CdHg2ZnTe4 in #115, neutral Cd on the Zn site, calculated in a cell of 32 atoms
functional: HISS+SOC
calculated widest gap near the Fermi level: 0.766 eV
calculated gap between filled and empty levels: 0.766 eV